1. CdPSeTl (space group R3m): PET-MAD-S 1.6 (machine-learned potential) C44 13.78 GPa, Voigt-Reuss-Hill Poisson ratio ν_VRH 0.338, v_L (polycrystal) 3.482 km/s, speed of sound (shear waves, polycrystal) 1.721 km/s, θ_D from the mean sound velocity 188.7 K
2. PdRu5Si4 (space group P4/mmm): SevenNet-l3i5 (machine-learned potential) C44 20.85 GPa, Voigt-Reuss-Hill Poisson ratio ν_VRH 0.420, v_L (polycrystal) 5.794 km/s, speed of sound (shear waves, polycrystal) 2.155 km/s, θ_D from the mean sound velocity 308.8 K
3. Sr2RhZn (space group R3m): MACE-MPA-0 (machine-learned potential) C44 6.70 GPa, Voigt-Reuss-Hill Poisson ratio ν_VRH 0.289, v_L (polycrystal) 2.943 km/s, speed of sound (shear waves, polycrystal) 1.603 km/s, θ_D from the mean sound velocity 166.1 K
4. PdRuTi4 (space group P4/mmm): PET-MAD-S 1.6 (machine-learned potential) C44 83.93 GPa, Voigt-Reuss-Hill Poisson ratio ν_VRH 0.296, v_L (polycrystal) 5.525 km/s, speed of sound (shear waves, polycrystal) 2.973 km/s, θ_D from the mean sound velocity 394.6 K
5. Mg2Cd4ZnS7 (space group R3m): PET-MAD-S 1.6+D3(BJ) (machine-learned potential) C44 15.51 GPa, Voigt-Reuss-Hill Poisson ratio ν_VRH 0.370, v_L (polycrystal) 4.648 km/s, speed of sound (shear waves, polycrystal) 2.112 km/s, θ_D from the mean sound velocity 248.0 K
6. Al2MgO6Sn (space group R3): rigid-ion Morse (force field) C44 79.56 GPa, Voigt-Reuss-Hill Poisson ratio ν_VRH 0.293, v_L (polycrystal) 8.069 km/s, speed of sound (shear waves, polycrystal) 4.367 km/s, θ_D from the mean sound velocity 678.9 K
7. Ag2Cu2Sn (space group I4mm): MACE-MPA-0 (machine-learned potential) C44 22.83 GPa, Voigt-Reuss-Hill Poisson ratio ν_VRH 0.423
8. Cd2HgS4Zn (space group P-4m2): PET-OMAD-S (machine-learned potential) C44 27.96 GPa, Voigt-Reuss-Hill Poisson ratio ν_VRH 0.359, v_L (polycrystal) 4.035 km/s, speed of sound (shear waves, polycrystal) 1.890 km/s, θ_D from the mean sound velocity 221.5 K
9. LiSrSb (space group P63/mmc): SevenNet-l3i5+D3(BJ) (machine-learned potential) C44 25.34 GPa, Voigt-Reuss-Hill Poisson ratio ν_VRH 0.258, v_L (polycrystal) 3.885 km/s, speed of sound (shear waves, polycrystal) 2.219 km/s, θ_D from the mean sound velocity 245.1 K
10. AgCaSb (space group P63mc): DFT (PBEsol) C44 37.83 GPa, Voigt-Reuss-Hill Poisson ratio ν_VRH 0.267, v_L (polycrystal) 4.045 km/s, speed of sound (shear waves, polycrystal) 2.282 km/s, θ_D from the mean sound velocity 262.0 K
11. Lu2MoO6 (space group I-42m): PET-MAD-S 1.6 (machine-learned potential) C44 38.39 GPa, Voigt-Reuss-Hill Poisson ratio ν_VRH 0.350, v_L (polycrystal) 5.110 km/s, speed of sound (shear waves, polycrystal) 2.455 km/s, θ_D from the mean sound velocity 345.6 K
12. InGa4P2As3 (space group R3m): PET-OMAD-S (machine-learned potential) C44 30.31 GPa, Voigt-Reuss-Hill Poisson ratio ν_VRH 0.273, hardness (Vickers, empirical estimate) 5.335 GPa, v_L (polycrystal) 4.766 km/s, speed of sound (shear waves, polycrystal) 2.665 km/s, θ_D from the mean sound velocity 311.9 K
13. BaP2Zr (space group R-3m): PET-OMAD-S (machine-learned potential) C44 59.94 GPa, Voigt-Reuss-Hill Poisson ratio ν_VRH 0.262, v_L (polycrystal) 5.113 km/s, speed of sound (shear waves, polycrystal) 2.903 km/s, θ_D from the mean sound velocity 332.7 K
14. Al2As3Ga4Sb3 (space group P-4m2): PET-OMat-S (machine-learned potential) C44 41.86 GPa, Voigt-Reuss-Hill Poisson ratio ν_VRH 0.240, hardness (Vickers, empirical estimate) 5.015 GPa, v_L (polycrystal) 4.517 km/s, speed of sound (shear waves, polycrystal) 2.642 km/s, θ_D from the mean sound velocity 291.3 K
15. Ba2SrZn (space group P4/mmm): PET-MAD-S 1.6 (machine-learned potential) C44 10.03 GPa, Voigt-Reuss-Hill Poisson ratio ν_VRH 0.311, v_L (polycrystal) 2.316 km/s, speed of sound (shear waves, polycrystal) 1.213 km/s, θ_D from the mean sound velocity 112.5 K
16. AgCu3Rh2 (space group P4/mmm): HSE06 hybrid DFT (remark: doubtful) C44 80.41 GPa, Voigt-Reuss-Hill Poisson ratio ν_VRH 0.364, v_L (polycrystal) 4.423 km/s, speed of sound (shear waves, polycrystal) 2.047 km/s, θ_D from the mean sound velocity 287.0 K
17. CuPdScSn (space group F-43m): HSE06 hybrid DFT C44 69.66 GPa, Voigt-Reuss-Hill Poisson ratio ν_VRH 0.366
18. BGa4Sb5 (space group I-4m2): DFT (PBEsol) C44 42.05 GPa, Voigt-Reuss-Hill Poisson ratio ν_VRH 0.259, hardness (Vickers, empirical estimate) 5.034 GPa, v_L (polycrystal) 4.240 km/s, speed of sound (shear waves, polycrystal) 2.417 km/s, θ_D from the mean sound velocity 269.5 K
19. As2Cl2O6Ti (space group P-3): SevenNet-0+D3(BJ) (machine-learned potential) C44 7.68 GPa, Voigt-Reuss-Hill Poisson ratio ν_VRH 0.141
20. Sc3LiAl2 (space group P4/mmm): SevenNet-l3i5 (machine-learned potential) C44 40.49 GPa, Voigt-Reuss-Hill Poisson ratio ν_VRH 0.388, v_L (polycrystal) 5.343 km/s, speed of sound (shear waves, polycrystal) 2.286 km/s, θ_D from the mean sound velocity 283.9 K
21. Hf2Rh3Ti (space group P4/mmm): PET-OMat-S (machine-learned potential) C44 48.71 GPa, Voigt-Reuss-Hill Poisson ratio ν_VRH 0.392, v_L (polycrystal) 4.434 km/s, speed of sound (shear waves, polycrystal) 1.872 km/s, θ_D from the mean sound velocity 247.2 K
22. Br4H2KTl (space group I422): PET-MAD-S 1.6 (machine-learned potential) C44 5.92 GPa, Voigt-Reuss-Hill Poisson ratio ν_VRH 0.289, v_L (polycrystal) 2.439 km/s, speed of sound (shear waves, polycrystal) 1.329 km/s, θ_D from the mean sound velocity 145.3 K
23. CsBrCl2 (space group R-3m): PET-MAD-S 1.6 (machine-learned potential) C44 4.39 GPa, Voigt-Reuss-Hill Poisson ratio ν_VRH 0.271, v_L (polycrystal) 2.439 km/s, speed of sound (shear waves, polycrystal) 1.368 km/s, θ_D from the mean sound velocity 140.6 K
24. MnTa2Ti (space group P4/mmm): SevenNet-l3i5 (machine-learned potential) C44 8.96 GPa, Voigt-Reuss-Hill Poisson ratio ν_VRH 0.453, v_L (polycrystal) 4.155 km/s, speed of sound (shear waves, polycrystal) 1.218 km/s, θ_D from the mean sound velocity 163.2 K
25. AlGaNP (space group P3m1): MACE-MPA-0+D3(BJ) (machine-learned potential) C44 36.28 GPa, Voigt-Reuss-Hill Poisson ratio ν_VRH 0.308, hardness (Vickers, empirical estimate) 6.182 GPa, v_L (polycrystal) 6.197 km/s, speed of sound (shear waves, polycrystal) 3.263 km/s, θ_D from the mean sound velocity 437.6 K
26. AsCdCs (space group P4/nmm): DFT (PBEsol) C44 9.77 GPa, Voigt-Reuss-Hill Poisson ratio ν_VRH 0.226, v_L (polycrystal) 2.613 km/s, speed of sound (shear waves, polycrystal) 1.554 km/s, θ_D from the mean sound velocity 163.8 K
27. Al3IrNiRhZr3 (space group P-6): PET-OMat-S (machine-learned potential) C44 86.51 GPa, Voigt-Reuss-Hill Poisson ratio ν_VRH 0.341, v_L (polycrystal) 5.233 km/s, speed of sound (shear waves, polycrystal) 2.568 km/s, θ_D from the mean sound velocity 334.3 K
28. NaRhGa (space group P4/nmm): MACE-MPA-0 (machine-learned potential) C44 8.04 GPa, Voigt-Reuss-Hill Poisson ratio ν_VRH 0.310
29. CdMg2SeTe2 (space group I-4m2): PET-OMAD-S (machine-learned potential) C44 17.50 GPa, Voigt-Reuss-Hill Poisson ratio ν_VRH 0.358, v_L (polycrystal) 3.540 km/s, speed of sound (shear waves, polycrystal) 1.666 km/s, θ_D from the mean sound velocity 177.6 K
30. GaOPSr (space group P3m1): PET-MAD-S 1.6 (machine-learned potential) C44 43.91 GPa, Voigt-Reuss-Hill Poisson ratio ν_VRH 0.259, v_L (polycrystal) 5.563 km/s, speed of sound (shear waves, polycrystal) 3.171 km/s, θ_D from the mean sound velocity 390.4 K
31. Mg3Cu3S4Te2 (space group P3m1): MACE-MPA-0 (machine-learned potential) C44 6.75 GPa, Voigt-Reuss-Hill Poisson ratio ν_VRH 0.391, v_L (polycrystal) 3.877 km/s, speed of sound (shear waves, polycrystal) 1.642 km/s, θ_D from the mean sound velocity 193.3 K
32. AgY3Zn2 (space group P4/mmm): MACE-MPA-0 (machine-learned potential) C44 40.85 GPa, Voigt-Reuss-Hill Poisson ratio ν_VRH 0.271, v_L (polycrystal) 4.138 km/s, speed of sound (shear waves, polycrystal) 2.318 km/s, θ_D from the mean sound velocity 268.6 K